Calculated properties

the gas-phase ligand exchange YCp3 + Al(CH3)3 → Y(CH3)Cp2 + Al(CH3)2Cp was studied in ωB97X-D3(BJ), where its Y-C distance (new bond in the first product) equals 2.37 Å, its Y-C Mayer bond order (new bond in the first product) equals 0.95, its Hirshfeld charge on the Y in the first product equals 0.62 e, its Al-C distance (new bond in the second product) equals 2.26 Å, its Al-C Mayer bond order (new bond in the second product) equals 1.88 and its Hirshfeld charge on the Al in the second product equals 0.50 e.